First-principles data

Within r²SCAN+rVV10 with HSE06 band edges, GaTe monolayer in contact with Ag(100) (remark: this method failed a lab check: a barrier's change between two contacts, against spectra) is found to have an n-type Schottky barrier of 0.465 eV and a p-type Schottky barrier of 1.658 eV.
Ni₃B(011) (Pnma)/ZnTe(110) (F4̄3m) was studied in r²SCAN+rVV10 with HSE06 band edges (remark: this method failed a lab check: a barrier's change between two metals on one substrate), where its n-type Schottky barrier equals 1.12 eV and its p-type Schottky barrier equals 0.92 eV.
Pnma SrRuO3(010) on P-4m2 InGaP2(001) [zincblende (100)] was studied in r²SCAN+rVV10 with HSE06 band edges (remark: this method failed a lab check: a barrier's change between two metals on one substrate), where its n-type Schottky barrier equals 0.77 eV and its p-type Schottky barrier equals 1.01 eV.
CoSi on AlN(10-10) was studied in r²SCAN with HSE06 band edges (remark: this method failed its lab check), where its n-type Schottky barrier equals 2.77 eV and its p-type Schottky barrier equals 2.83 eV.
LiPb(011̄2) (R3̄m)/AgCd₂GaS₄(100) (Pmn2₁) was studied in r²SCAN+rVV10 with HSE06 band edges (remark: this method failed a lab check: a barrier's change between two metals on one substrate), where its n-type Schottky barrier equals 0.21 eV and its p-type Schottky barrier equals 2.01 eV.
amorphous Ho2Ti2O7 on 4H-SiC was studied in r²SCAN with hybrid band edges (remark: a learned potential made the glass; this method failed a lab check: barrier for electrons; 4f levels left out), where its band offset CBM(Ho₂Ti₂O₇) − CBM(4H-SiC) equals -0.034 eV.
Cr3Si on β-Ga2O3(001) was studied in r²SCAN with HSE06 band edges (remark: this method failed its lab check), where its n-type Schottky barrier equals 0.85 eV and its p-type Schottky barrier equals 3.34 eV.
the Cd(0001)/LaAlO₃(101̄0) interface was studied in r²SCAN+rVV10 with HSE06 band edges, where its n-type Schottky barrier equals 1.65 eV.
Within r²SCAN with HSE06 band edges, YGa on AlGaN2(000-1) (remark: this method failed its lab check) is found to have an n-type Schottky barrier of 1.67 eV and a p-type Schottky barrier of 2.51 eV.
Within r²SCAN with HSE06 band edges, Er5Ga3 on AlGaN2(0001) (remark: this method failed its lab check; 4f levels left out) is found to have an n-type Schottky barrier of 2.12 eV and a p-type Schottky barrier of 2.07 eV.
Within r²SCAN+rVV10 with HSE06 band edges, WN(101̄0) (P6̄m2)/AlInN₂(010) (Pmc2₁) [wurtzite (10-10)] (remark: this method failed a lab check: a barrier's change between two metals on one substrate) is found to have an n-type Schottky barrier of 0.04 eV and a p-type Schottky barrier of 2.48 eV.
Within r²SCAN+rVV10 with HSE06 band edges, Imma BaAg2(011) on P42/mnm MgF2(100) (remark: this method failed a lab check: a barrier's change between two metals on one substrate) is found to have an n-type Schottky barrier of 1.15 eV and a p-type Schottky barrier of 8.48 eV.
Within r²SCAN with HSE06 band edges, the TiGe₂/CdZnTe₂(001) contact (remark: this method failed a lab check: a barrier's change between two contacts on one III–V crystal; this method failed a lab check: a barrier's change between two nitrides or other such compounds on Si or Ge) is found to have an n-type Schottky barrier of 0.52 eV and a p-type Schottky barrier of 0.95 eV.
the ZrNi₂Ga/GaN(0001̄) contact was studied in r²SCAN with HSE06 band edges (remark: this method failed its lab check), where its n-type Schottky barrier equals 1.14 eV and its p-type Schottky barrier equals 2.01 eV.
Within r²SCAN+rVV10 with HSE06 band edges, the Ir(111)/corundum-structured Al₂O₃(112̄0) interface is found to have an n-type Schottky barrier of 3.85 eV.
Within r²SCAN+rVV10 with HSE06 band edges, Pa(110) (I4/mmm)/Cu₂HgSiTe₄(103) (I4̄2m) (remark: this method failed a lab check: a barrier's change between two metals on one substrate) is found to have an n-type Schottky barrier of 0.28 eV and a p-type Schottky barrier of 0.41 eV.
monolayer HfS2 on Co(10-10) was studied in r²SCAN+rVV10 with HSE06 band edges (remark: this method failed a lab check: a barrier's change between two contacts, against spectra), where its n-type Schottky barrier equals 0.377 eV and its p-type Schottky barrier equals 1.676 eV.
Within r²SCAN+rVV10 with HSE06 band edges, Fe(100) (Im3̄m)/SiC₂N₄(100) (Pn3̄m) (remark: this method failed a lab check: a barrier's change between two metals on one substrate) is found to have an n-type Schottky barrier of 2.89 eV and a p-type Schottky barrier of 2.67 eV.
the LaSn₃/ZnS(110) contact was studied in r²SCAN with HSE06 band edges (remark: this method failed its lab check), where its n-type Schottky barrier equals 1.38 eV and its p-type Schottky barrier equals 1.97 eV.
Within r²SCAN with HSE06 band edges, the GdSi/Si(100) contact, with interfacial Er (remark: this method failed its lab check; 4f levels left out) is found to have an n-type Schottky barrier of 0.33 eV and a p-type Schottky barrier of 0.79 eV.
Within r²SCAN with HSE06 band edges, the YZn/ZnO(0001̄) contact (remark: this method failed its lab check) is found to have an n-type Schottky barrier of -0.70 eV and a p-type Schottky barrier of 3.20 eV.
V₂C(110) (Pbcn)/Ca₂ZnN₂(001) (I4/mmm) was studied in r²SCAN+rVV10 with HSE06 band edges (remark: this method failed a lab check: a barrier's change between two metals on one substrate), where its n-type Schottky barrier equals 0.83 eV and its p-type Schottky barrier equals 0.77 eV.
Fm-3m NiSi2(110) on Pnma CaZrO3(010) was studied in r²SCAN+rVV10 with HSE06 band edges (remark: this method failed a lab check: a barrier's change between two metals on one substrate), where its n-type Schottky barrier equals 2.08 eV and its p-type Schottky barrier equals 3.56 eV.
a film of a-La₀.₇Al₀.₃O₁.₅ on SiGe was studied in r²SCAN with hybrid band edges (remark: a learned potential made the glass; this method failed its lab check), where its band offset CBM(La₀.₇Al₀.₃O₁.₅) − CBM(SiGe) equals 2.36 eV and its band offset VBM(SiGe) − VBM(La₀.₇Al₀.₃O₁.₅) equals 2.265 eV.